ferroelectric orthorhombic HfO2, substitutional tungsten on the hafnium site, net spin moment: 1 μB for charge +1, 2 μB for charge 0; r2SCAN (remark: such values missed their lab check); luminescence band width at 0 K for capture of an electron by the defect with charge +1: 0.52 eV; 0 K emission peak width (FWHM) for capture of a VBM hole by the 0 charge state: 0.51 eV
wurtzite GaN (P6_3mc, #186), manganese–tin defect pair (Mn_Ga–Sn_Ga), net spin moment: 4 μB for charge +1, 5 μB for charge 0; HISS (remark: such values missed their lab check); luminescence band width at 0 K for capture of an electron by the defect with charge +1: 0.54 eV; 0 K emission peak width (FWHM) for capture of a VBM hole by the 0 charge state: 0.44 eV
4H-CSi, nitrogen–oxygen defect pair (N_C–O_C), hexagonal–hexagonal C site pair, spin magnetic moment 1 μB at charge +2 and 0 μB at charge +1, in a higher-lying local minimum at charge +1; r2SCAN (remark: the pair isn't bound at some charges; such values missed their lab check); luminescence band width at 0 K for capture of an electron by the defect with charge +2: 0.29 eV
diamond cubic Si (Fd-3m, #227), arsenic–nitrogen defect pair (As_Si–N_i), net spin moment: 0 μB for charge +2, 1 μB for charge +1; DD-r²SCAN (remark: one charge is never the lowest (negative U); the pair isn't bound at some charges; such values missed their lab check); luminescence band width at 0 K for capture of an electron by the defect with charge +2: 0.07 eV